compound; method; nearest-neighbour distance to Mo at the preferred adsorption site [Å]; adatom z coordinate at its ground-state site, with the clean surface's topmost atom at z = 0 [Å]; net Bader charge at the lowest-energy adsorption site [e]; abs(μ_spin) on the adatom (Hirshfeld, lowest site) [Bohr magnetons]
a single W adatom on Mo(110) under 1.5% of biaxial tension; r2SCAN+rVV10; 2.41; 1.77; -0.22; 0.00